Simulation summary

compound & space group & theory & remark & total magnetic moment per atom [μ_B/atom] \\
\hline
B₂O₃ & P3₂ & r2SCAN & - & 0.0 \\
NaSmMnO₄ & I4mm & r2SCAN & 4f moments left out & 0.0 \\
CsSnO(BO₃) & P6̄2m & r2SCAN & - & 0.0 \\
CeRuP & I4₁md & PBE & - & 0.0 \\
Y₃H₂Te₃ & R3̄m & r²SCAN+rVV10 & - & 0.0 \\
CsRh2Bi2 & I4/mmm & r2SCAN & - & 0.0 \\
Hf₃AlN & Cmcm & r²SCAN+rVV10 & - & 0.0 \\
BiF₃ & P6₃cm & rev-vdW-DF2 & - & 0.0 \\
CuNi₄O₅ & I4/m & r2SCAN & - & 0.0 \\
NaAsF₆ & P1 & r2SCAN & - & 0.0 \\
NaZnAs & P6₃/mmc & r2SCAN & - & 0.0 \\
Hf₂WB₂ & P4/mbm & r2SCAN & - & 0.0 \\
CaRh2 & Fd-3m & r²SCAN+rVV10 & - & 0.0 \\
Ca3Cu2O4Cl2 & I4/mmm & r2SCAN & - & 0.0 \\
Re₃Se₄Cl & P1̄ & r²SCAN+rVV10 & - & 0.0 \\
Cs₂AcIO₆ & Fm3̄m & HSE06 & - & 0.0 \\
Mg2AsI & P-3m1 & r²SCAN+rVV10 & - & 0.0 \\
Ca₂Pd₃Ge & R3̄m & r2SCAN & - & 0.0 \\
Sn₂TeI₂ & R3̄m & rev-vdW-DF2 & - & 0.0 \\
CaBi & P6₃/mmc & PBE & - & 0.0 \\
AcPbBi₂ & P4/mmm & r²SCAN+rVV10 & - & 0.0 \\
CdZr(BO3)2 & R-3c & r2SCAN & - & 0.0 \\
Be₂(SCN)₂S & P3̄m1 & r²SCAN+rVV10 & - & 0.0 \\
K2NbO3(OH) & Cc & r2SCAN & - & 0.0 \\
La₂Ni₂I & P6₃/mmc & r²SCAN+rVV10 & - & 0.0 \\
D022 TaPt₃ & - & r2SCAN & - & 0.0 \\
ThBeGe & I4₁md & PBEsol & - & 0.0 \\
LiOH & P4/nmm & r²SCAN+rVV10 & - & 0.0 \\
CsIr2P2 & I4/mmm & r2SCAN & - & 0.0 \\
ScPtZn & Cmcm & r2SCAN & - & 0.0 \\
KScTe₂ & R3̄m & r²SCAN+rVV10 & - & 0.0 \\
Ca3Y5P4 & R-3m & r2SCAN & the magnetic order is undecided & 0.0 \\